formula  symmetry  system  theory  remark  result
O₂PbSr  No. 28  -  PBEsol  -  hole effective mass mh* harmonically averaged over directions 0.290 m_0
tetragonal KNbO₃  -  -2.25% axial strain in the [110] direction  WC  doubtful  hole effective mass mh* harmonically averaged over directions 1.436 m_0
AlGaMg₃O₆  No. 160  -  PBEsol  doubtful  hole effective mass mh* harmonically averaged over directions 3.776 m_0
BaKNbO₆Zr  No. 216  ε_biax = -0.8% in the (001) plane  PBEsol  doubtful  hole effective mass mh* harmonically averaged over directions 1.369 m_0
O₆Pb₃Te  No. 63  -  rev-vdW-DF2  doubtful  hole effective mass mh* harmonically averaged over directions 1.426 m_0
Al₃La₂O₉Y  No. 65  ε_biax = +2.4% in the (001) plane, all other strains zero  PBEsol  -  hole effective mass mh* harmonically averaged over directions 0.852 m_0; strain energy per atom 16.90 meV per atom; mean biaxial stress (tension positive) 10.56 GPa
ordered Hg₀.₅Mg₀.₅S  No. 156  -  rSCAN  -  hole effective mass mh* harmonically averaged over directions 0.407 m_0
C₅HfSi₄  No. 156  -  PBE  -  hole effective mass mh* harmonically averaged over directions 0.723 m_0
FeO₃Sb  No. 161  -  PBE  doubtful  hole effective mass mh* harmonically averaged over directions 1.944 m_0
Cl₉In₅  No. 167  at 6 GPa  PBEsol  doubtful  hole effective mass mh* harmonically averaged over directions 1.424 m_0
O₆PbSr₂Zr  No. 38  -  PBE  -  hole effective mass mh* harmonically averaged over directions 1.194 m_0
ordered KCl₀.₇₅Br₀.₂₅  No. 166  ε_biax = +1% in the (0001) plane  RPBE+D3  -  hole effective mass mh* harmonically averaged over directions 2.442 m_0
ordered K₃P₀.₅As₀.₅  No. 187  -  PBE+D3(BJ)  doubtful: the gap is so narrow that the bands may be inverted  hole effective mass mh* harmonically averaged over directions 1.482 m_0
Pb2LaTaO6  Pmm2  -  r2SCAN+rVV10  doubtful  hole effective mass mh* harmonically averaged over directions 1.164 m_0
NaBaHfBiO6  F-43m  -2.25% uniaxial strain along [110], other dimensions held  r2SCAN  doubtful  hole effective mass mh* harmonically averaged over directions 1.459 m_0
NaGaTe2  I-42d  -  PBEsol  -  hole effective mass mh* harmonically averaged over directions 0.358 m_0
AlGa₅P₆  No. 21  ε_biax = -1.2% in the (001) plane  PBEsol  -  hole effective mass mh* harmonically averaged over directions 0.236 m_0; strain energy per atom 2.576 meV per atom; mean biaxial stress (tension positive) -1.727 GPa
Cl₃In  -  sheet  PBEsol  doubtful  hole effective mass mh* harmonically averaged over directions 1.446 m_0
Cl₃Y  No. 148  at 1 GPa  rev-vdW-DF2  -  hole effective mass mh* harmonically averaged over directions 1.161 m_0
cubic perovskite O₃PbSn  -  -  r2SCAN  doubtful  hole effective mass mh* harmonically averaged over directions 1.424 m_0
BaPbZr2O6  P4/mmm  -4.5% uniaxial strain along [110]  GLLB-SC  doubtful  hole effective mass mh* harmonically averaged over directions 1.643 m_0
ordered Sn₀.₂₅Ge₀.₂₅Si₀.₅O₂  No. 143  at 2 GPa  PBEsol  doubtful  hole effective mass mh* harmonically averaged over directions 2.425 m_0
ordered W₀.₅Mo₀.₅SSe  No. 6  ε_biax = +3% in the (001) plane, all other strains zero  rev-vdW-DF2  -  hole effective mass mh* harmonically averaged over directions 0.750 m_0; strain energy per atom 25.13 meV per atom; mean biaxial stress (tension positive) 6.759 GPa
K2NaGaAs2  Ibam  -3% biaxial strain in the (001) plane, other dimensions held  SCAN  doubtful  hole effective mass mh* harmonically averaged over directions 0.503 m_0